First-principles data

Ta3Mn3Co3Al2Ga [Imm2] was studied in r²SCAN, where its bulk modulus equals 230 GPa.
Within HSE, a neutral vacancy on the Mg sublattice (V_{Mg}) (14-fold site) in Mg5GaSn [P4/mmm] (periodic cell with 28 atoms) is found to have a density of states within about 0.4 eV of the Fermi level of 0.224 states/eV per atom.
Within GGA-PBEsol, an As-on-Se substitution (As_{Se}) (2-fold site) in Ag2TeSe4 [Pbam] (site fraction 1/16) is found to have a density of states within about 0.4 eV of the Fermi level of 0.404 states/eV per atom.
A neutral vacancy on the Rh sublattice (V_{Rh}) in Rh3Pt [Pm-3m] (periodic cell with 32 atoms) was studied in GGA-PBEsol, where its density of states within about 0.4 eV of the Fermi level equals 1.480 states/eV per atom.
Within rVV10, TeO3 [C2/m] (remark: doubtful) is found to have a hole mass (harmonic mean over directions) of 2.966 m_e.
Within SG4, CaAu3Al7 [R-3c] is found to have a density of states within about 0.4 eV of the Fermi level of 0.343 states/eV per atom.
Ge2SiC [R3m] was studied in MS2, where its density of states within about 0.4 eV of the Fermi level equals 0.096 states/eV per atom.
Within HSE, a Hf2WSi2(100) slab [P4/mbm] (thickness t = 6.6 Å) is found to have a work function of 4.07 eV.
Within r²SCAN, a Ga-on-Pt substitution (Ga_{Pt}) (next to 6 S) in ordered SnPtS2.5Se1.5 [P3m1] (site fraction 1/6) (remark: doubtful: it includes the strain energy of another functional's geometry) is found to have a substitution energy of -0.09 eV.
ordered InP0.5Sb0.5 [Pm] was studied in r²SCAN, where its lattice constant a equals 6.199 Å, its lattice constant b equals 4.407 Å and its lattice constant c equals 13.24 Å.
Within HISS, the (110) surface of RuPtNiAl3 [P4mm] (8.6 Å film) is found to have a calculated band gap of 0.00 eV.
Within GGA-PBEsol, a BaPt3(11-20) slab [R-3m] (thickness t = 4.5 Å) is found to have a density of states within about 0.2 eV of the Fermi level of 0.645 states/eV per atom.
a SrSiO3(010) slab [Pna2_1] (thickness t = 11.3 Å) was studied in HSE12s, where its calculated smallest direct gap equals 5.552 eV.
Within r²SCAN, Pt3Cu17AuZn3 [C2] is found to have a lattice constant a of 9.998 Å, a lattice constant b of 8.962 Å and a lattice constant c of 6.769 Å.
a La2In(001) slab [Pnma] (thickness t = 14.6 Å) was studied in GGA-PBEsol, where its work function equals 3.24 eV.
A neutral vacancy on the Zn sublattice (V_{Zn}) (4-fold site) in Zn2HfO4 [Imma] (periodic cell with 28 atoms) was studied in mBJ (remark: doubtful), where its net spin moment of the cell equals 2 μB.
Within DFT-LDA, H substituting for N (site 2 of 3) in TiNb2N3 [P-6m2] (16.7% H) is found to have a density of states within about 0.4 eV of the Fermi level of 0.403 states/eV per atom.
La2Pt3MnSi4 [P-4m2] was studied in SevenNet-l3i5 (machine-learned potential), where its volume equals 18.2 Å³ per atom.
A Ge-on-Sn substitution (Ge_{Sn}) (site 4 of 5) in AuCu6Sn5 [Pm] (site fraction 1/10) was studied in HSE (remark: doubtful: it includes the strain energy of another functional's geometry), where its substitution energy equals -0.33 eV.
Within r²SCAN, Ba2Ca4AlPb [P-1] is found to have a mean distance from Pb to its 9 nearest neighbours of 3.512 Å.
A neutral native Tl interstitial (Tl_{i}) in NaTlSbCl6 [P312] (periodic cell with 27 atoms) was studied in r²SCAN, where its largest shift of a host atom equals 0.428 Å.
Within r²SCAN, Re substituting for Mn (site 1 of 2) in Ti3Mn2 [P4/mmm] (1 in 16) (remark: doubtful) is found to have a largest spin moment on one atom of 2.660 μB.
an YPd2Sn(110) slab [Fm-3m] (thickness t = 7.1 Å) was studied in PET-OMat-S (machine-learned potential), where its surface energy equals 0.93 J/m².
a Pd3In(311) slab [Pm-3m] (thickness t = 4.8 Å) was studied in vdW-DF-C09 (remark: doubtful: it includes the strain energy of another functional's geometry), where its surface energy equals 1.90 J/m².
Within r²SCAN+D4, a F-on-O substitution (F_{O}) (5-fold site) in Rb2Sb2Al2O7 [P-3m1] (site fraction 1/14) (remark: doubtful: it includes the strain energy of another functional's geometry) is found to have a substitution energy of 0.04 eV.
Within r²SCAN, CsReCl6 [R-3] is found to have a magnetic moment of 0.25 μB per atom.
Fe12Al3Ga [Imm2] was studied in GGA-PBEsol, where its magnetic moment equals 1.59 μB per atom.
Within HSEsol, a neutral Al-on-Ru antisite (next to 9 Al, 4 Cu and 1 Ru) in Ru3CuAl6 [Amm2] (30-atom cell) is found to have a density of states within about 0.4 eV of the Fermi level of 0.198 states/eV per atom.
A neutral B interstitial in Sc2ZrPd3 [P4/mmm] (24-atom cell) was studied in r²SCAN, where its density of states within about 0.4 eV of the Fermi level equals 0.647 states/eV per atom.
a Li2TlCl3(010) slab [Immm] (thickness t = 5.1 Å) was studied in DFT-LDA (remark: doubtful: it includes the strain energy of another functional's geometry), where its surface energy equals 0.19 J/m².
WPd3Cu2 [P4/mmm] was studied in PBEsol+DMFT, where its largest lasting moment of a d shell in the paramagnet equals 0.015 μB, its largest instantaneous moment of a d shell equals 0.750 μB and its mass enhancement of the quasiparticles equals 1.011.
A Sb-on-Ti substitution (Sb_{Ti}) in ordered Hf0.5Ti0.5Se1.5Te0.5 [P2_1/m] (site fraction 1/4) was studied in rVV10, where its substitution energy equals 2.62 eV.